Task: estimate the PBE0@PBE result for cubic ordered Mg0.5Zn0.5Al2O4 [F-43m] ((001)-plane biaxial strain: +2.25%, cell clamped out of plane).
Answer: calculated smallest direct gap 6.472 eV

Task: estimate the GGA-PBEsol result for tetragonal CrTi5ZrN7 [I4mm].
Answer: lattice constant a 3.017 Å, lattice constant c 29.62 Å, density 5.920 g/cm³, mean distance to the nearest neighbour 2.054 Å, shortest distance from Ti to its first shell of neighbours 1.962 Å and longest distance from Ti to its first shell of neighbours 2.313 Å

Q: What does LDA give for Sn2PbSi [P21/m]?
A: The volume is 30.2 Å³/atom.

Q: What does GGA-PBEsol give for monoclinic InGaO3 ((001)-plane biaxial strain: +3%, cell clamped out of plane) (remark: doubtful)?
A: The hole mass (harmonic mean over directions) is 3.422 m_e and the energy relative to the unstrained cell is 21.16 meV/atom.